Sr0.5Pb0.5Zr0.25Ge0.75O3/PbTiO3 on Sr0.5Pb0.5Zr0.25Ge0.75O3(001) / a dielectric-dependent hybrid+SOC / ΔE_v (Sr0.5Pb0.5Zr0.25Ge0.75O3 relative to PbTiO3): -0.401 eV / computed band gap E_g of Sr0.5Pb0.5Zr0.25Ge0.75O3: 3.725 eV / computed band gap E_g of PbTiO3: 2.387 eV
film of TaO2(110) on KSmS2(0001) / r2SCAN+rVV10 (remark: this method failed a lab check: work of separation) / work of separation: 0.40 J/m2
TiAl(101) bonded to Si2N2O(110) (sinoite type) / r2SCAN+rVV10 (remark: this method failed its lab check) / work of separation: 2.32 J/m2 / work of adhesion (limited to the metal's work of cohesion): 2.32 J/m2 / wetting angle: 82 deg
Au3In/AlGaSb2(001) contact / r2SCAN with HSE06 band edges (remark: this method failed its lab check) / E_c − E_F at the interface: 0.58 eV / E_F − E_v at the interface: 0.26 eV